Calculated properties

DFT (PBEsol) gives alpha-V2O5 (Pmmn) (-1% biaxial strain parallel to (001)) a static εr of 15. Experiment gives unstrained V2O5 (Pmmn) a static permittivity of 13.84. DFT (PBEsol) predicts that NbScBa2O6 (C2/m) (with the lattice vectors of Sr2ScNbO6) (remark: without LO-TO splitting) has a highest-frequency Γ mode without LO–TO splitting of 862 cm^-1. vdW-DF3-opt2 gives CuAuSn (I4/mmm) a calculated Eg of 0.0 eV. r2SCAN meta-GGA gives ZrNa2K2S3Se (Cm) a conduction-band effective mass of 0.79 m₀. DFT-LDA gives Al2B (P-3m1) a ΔHf of 0.0 eV atom⁻¹. DFT (PBEsol) predicts that ordered MgBeS0.5Se1.5 (P3m1) (remark: without LO-TO splitting) has a highest-frequency Γ mode without LO–TO splitting of 588 cm^-1. AM05 gives Zn2CuY3 (P4/mmm) a ΔHf of -0.3 eV atom⁻¹. HSE06 hybrid DFT gives Rh3Cu (P4/mmm) a calculated Eg of 0.0 eV.